DFT results

Task: estimate the PBE0-D3(BJ)//ωB97X-D3(BJ) result for the gas-phase dissociation AlMe3(py) → AlMe3 + pyridine (py: pyridine) (remark: not checked against measurements).
Answer: bond cleavage energy at 0 K 1.10 eV

Task: estimate the rev-vdW-DF2 result for substitutional Al at the Mo site 2.4 Å below the Si-terminated (10-11) surface of hexagonal MoSi2.
Answer: height of Al relative to the top atomic plane of the clean surface -2.39 Å, deviation of the aluminum atom from the regular lattice position 0.15 Å, nearest-neighbor Al–Si distance 2.57 Å, nearest-neighbor Al–Mo distance 3.01 Å, Bader charge of the aluminum atom 1.75 e and largest shift in a host atom's position 0.34 Å

Q: What does HSE06 on r2SCAN geometries give for an O atom (bonded to 2 In, 1 Ga and 1 Zn; 3.10 Å from the defect) at an O vacancy holding one H (charge +1; as H on metal; the missing O was bonded to 2 Ga and 1 Zn; nearest metals Zn at 2.0 Å, Ga at 2.5 Å, Ga at 3.3 Å, In at 3.6 Å and In at 3.7 Å) in amorphous InGaZnO4 with a low mass density of 4.75 g cm⁻³ (remark: such values missed their lab check; a learned potential made the glass; includes a lasting rearrangement of the glass; the sign means little, as η is near 1)?
A: The ¹⁷O quadrupolar coupling constant C_Q is 3.48 MHz.

Task: estimate the ωB97X-D3(BJ) result for gaseous BaF (name: barium monofluoride).
Answer: distance between Ba and F 2.163 Å